Ba2MgP2 in Ibam, electrons
functional: r²SCAN with spin–orbit coupling
remark: The undoped crystal's own electrons and holes change the coefficient by 10 μV/K or more up to 10¹⁸ per cm³ at 900 K, and the second set's often at heavier doping and lower temperature too. Those values hang on the gap, and on giving electrons and holes the same relaxation time. r2SCAN usually makes a gap too narrow. HSE06 gives these bands a gap of 1.27 eV
thermopower at 900 K for a doping level of 1e+18 cm⁻³: -517 uV/K
thermopower at 900 K for a doping level of 1e+19 cm⁻³: -361 uV/K
thermopower at 900 K for a doping level of 1e+20 cm⁻³: -190 uV/K
thermopower at 900 K for a doping level of 1e+21 cm⁻³: -102 uV/K

Ba2ZnS3 in Pnma, at 600 K
functional: r²SCAN+rVV10
3rd-order/2nd-order force ratio in percent for thermal displacements with classical statistics: 28
four-phonon share of heat-carrying phonon scattering in per cent: 9
percent of lattice heat conduction due to interband phonon tunneling: 19